DFT results

Compound	Symmetry	Theory	Result
Mg3Ba2Si	R-3m	SevenNet-0 (machine-learned potential)	elastic constant C44 13.42 GPa; Poisson's ratio (Hill average) 0.315; longitudinal speed of sound in a polycrystal 3.677 km/s; transverse speed of sound in a polycrystal 1.912 km/s; elastic Debye temperature 206.1 K
MgGeBi2	I-42d	PET-OMat-S (machine-learned potential)	elastic constant C44 14.88 GPa; Poisson's ratio (Hill average) 0.349; longitudinal speed of sound in a polycrystal 2.878 km/s; transverse speed of sound in a polycrystal 1.387 km/s; elastic Debye temperature 140.7 K
Co2RhTi3	P4/mmm	PET-OMat-S (machine-learned potential)	elastic constant C44 62.37 GPa; Poisson's ratio (Hill average) 0.363; longitudinal speed of sound in a polycrystal 5.515 km/s; transverse speed of sound in a polycrystal 2.554 km/s; elastic Debye temperature 356.7 K
Mg3Co2Nb3	P-62m	PET-OMat-S (machine-learned potential)	elastic constant C44 62.90 GPa; Poisson's ratio (Hill average) 0.298; longitudinal speed of sound in a polycrystal 5.797 km/s; transverse speed of sound in a polycrystal 3.111 km/s; elastic Debye temperature 404.1 K
TaLaPb2O6	R-3	SevenNet-0 (machine-learned potential)	elastic constant C44 37.51 GPa; Poisson's ratio (Hill average) 0.353; longitudinal speed of sound in a polycrystal 3.874 km/s; transverse speed of sound in a polycrystal 1.847 km/s; elastic Debye temperature 245.0 K
RhCu2In	P4/mmm	SevenNet-l3i5 (machine-learned potential)	elastic constant C44 55.35 GPa; Poisson's ratio (Hill average) 0.370; longitudinal speed of sound in a polycrystal 4.318 km/s; transverse speed of sound in a polycrystal 1.961 km/s; elastic Debye temperature 267.5 K
AuTaTiC	R3m	PET-MAD-S 1.6 (machine-learned potential)	elastic constant C44 54.56 GPa; Poisson's ratio (Hill average) 0.324; longitudinal speed of sound in a polycrystal 4.483 km/s; transverse speed of sound in a polycrystal 2.286 km/s; elastic Debye temperature 314.4 K
Ag3AuNi2	P4/mmm	EAM (force field)	elastic constant C44 58.81 GPa; Poisson's ratio (Hill average) 0.369; longitudinal speed of sound in a polycrystal 4.016 km/s; transverse speed of sound in a polycrystal 1.832 km/s; elastic Debye temperature 247.7 K
CuAgCa2P2	P-6m2	PET-MAD-S 1.6 (machine-learned potential)	elastic constant C44 37.77 GPa; Poisson's ratio (Hill average) 0.239; longitudinal speed of sound in a polycrystal 5.389 km/s; transverse speed of sound in a polycrystal 3.155 km/s; elastic Debye temperature 385.6 K
SrMg7O8	P3m1	rigid-ion Morse (force field)	elastic constant C44 29.02 GPa; Poisson's ratio (Hill average) 0.407; longitudinal speed of sound in a polycrystal 6.546 km/s; transverse speed of sound in a polycrystal 2.595 km/s; elastic Debye temperature 370.7 K
AuAgTi4Zr6	I4/mmm	EAM (force field)	elastic constant C44 54.09 GPa; Poisson's ratio (Hill average) 0.376; longitudinal speed of sound in a polycrystal 4.583 km/s; transverse speed of sound in a polycrystal 2.042 km/s; elastic Debye temperature 250.7 K
CsN3	P4/mmm	SevenNet-l3i5+D3(BJ) (machine-learned potential)	elastic constant C44 2.63 GPa; Poisson's ratio (Hill average) 0.346
Na2SbO3F	I4mm	SevenNet-0 (machine-learned potential)	elastic constant C44 30.25 GPa; Poisson's ratio (Hill average) 0.281; longitudinal speed of sound in a polycrystal 5.869 km/s; transverse speed of sound in a polycrystal 3.240 km/s; elastic Debye temperature 450.4 K
AlZr2Mg2	I4/mmm	MACE-MPA-0 (machine-learned potential)	elastic constant C44 59.46 GPa; Poisson's ratio (Hill average) 0.261; longitudinal speed of sound in a polycrystal 5.336 km/s; transverse speed of sound in a polycrystal 3.035 km/s; elastic Debye temperature 364.7 K
Cu3Rh2	R-3m	MACE-MPA-0 (machine-learned potential)	elastic constant C44 54.62 GPa; Poisson's ratio (Hill average) 0.297; longitudinal speed of sound in a polycrystal 4.758 km/s; transverse speed of sound in a polycrystal 2.556 km/s; elastic Debye temperature 353.4 K
AgRuNb2	P4/mmm	PET-OMat-S (machine-learned potential)	elastic constant C44 105.9 GPa; Poisson's ratio (Hill average) 0.340; longitudinal speed of sound in a polycrystal 5.286 km/s; transverse speed of sound in a polycrystal 2.600 km/s; elastic Debye temperature 340.3 K